Simulation summary

When the (S_N + C_N) complex in 2H-AlN (charge +1, spin 1/2, about Cs symmetry, nucleus: S with 4 Al at 2.21 to 2.30 Å, part of the defect, 2.96 Å from the atom with the most spin) is calculated with hybrid DFT (HSE06) (remark: the isotropic part lacks core polarization), the principal ³³S hyperfine value (smallest in size) is 22.9 MHz, the principal ³³S hyperfine value (middle in size) is 23.2 MHz and the principal ³³S hyperfine value (largest in size) is 46.7 MHz.